Crystal	Space group	System	Functional	Remark	Result
adsorbate-free W (110) facet	-	C atom (in C6H6N; bonded to H and 2 C, and to W of the surface; C-C 1.43 to 1.46 Å, C-surface W 2.49 Å) of the adsorbed product of the step aniline → NHPh* + H* (aniline dissociates at a bond to H), at a coverage of 0.88/nm²	RPBE ΔSCF on r2SCAN+rVV10 geometries	not checked against measurements; the product may have lower forms	ΔBE(C 1s) vs. C bonded to H and 2 C in C6H5NH2(g) (heavy-neighbor distances 1.39 and 1.40 Å, adsorbate-free surface work function added) -0.60 eV
hydrogenated amorphous silicon (a-Si:H) containing 10% hydrogen (H12Si108 supercell)	-	one triplet O2 molecule, at one supercell's bottleneck, with a closest O–H contact of 2.11 Å and its centre 1.32 Å from the nearest atom of the empty host	r2SCAN+rVV10	not checked against measurements; a learned potential made the glass; the search can miss sites where the gas takes an electron or reacts; for the intact gas, which may also react with the glass; the gas reacts beyond the saddle; another electronic state may be lower	permeation activation energy EP (maximum along the most favorable pathway through the glass, measured from the free gas) 1.21 eV; migration energy Em (deepest site to the peak of the lowest-barrier path across the glass) 1.25 eV; zero-point vibrational energy correction to the permeation barrier height 0.03 eV
gaseous CoCp(CO)(CNMe)	-	CNMe: methyl isocyanide	ωB97M-V//PBE0-D3(BJ)	-	ground-state spin multiplicity 1
the third transition state in the aqueous cleavage of the B-O bond of B(OH)F-OSi(OH)3 (a cluster model of borosilicate glass) by HF	-	3 further explicit waters, etchant at 1 mol/L, associative path; at this point: B-O breaks	B3LYP-D4/C-PCM	-	d(B–O) for the bond to the leaving group 2.206 Å; modulus of the imaginary frequency ωi 87 1/cm
Si dangling bond (backed by two O and one Si) with added OH near the interface of SiO2 on Si(110)	-	1.4 Å from interface 1 on the amorphous SiO2 side	HSE	one site in one model	net spin moment of the cell at charge 0 0.00 μ_B
titanium	P63/mmc, #194	phosphorus atoms randomly occupying titanium lattice sites, 6.2 for every 100 atomic sites of the perfect crystal	GGA-PBEsol	many defects may have changed form on relaxing; a cell changed shape, which a film might not allow	r.m.s. atomic displacement √⟨u²⟩ relative to the lattice sites 0.27 Å; largest principal strain against the perfect crystal at equal volume (in any cell, uncertain by up to 2 points) 5.1 %
Si(100)-(2×1):H (one H on each dimer atom) after adsorbing 3.4 HCl per nm²	-	1.18 nm² surface cell	r2SCAN+rVV10	a rebuilt layer, which a real surface needn't reach; this method missed its lab check on level shifts	valence band maximum of the slab relative to vacuum -5.74 eV; conduction band minimum of the slab relative to vacuum -4.15 eV
4H-silicon carbide	-	fluorine-on-carbon substitution, 4H polytype, charge 0, spin 1/2, on the quasi-cubic site of C, about Cs symmetry, nucleus: Si with 4 C at 1.88 to 1.89 Å, 4.93 Å from the atom with the most spin, mean of 2 alike	HSE	the isotropic part lacks core polarization	Si-29 contact hyperfine constant -21.3 MHz; ²⁹Si anisotropic hyperfine parameter b (with A∥ = a + 2b) -1.21 MHz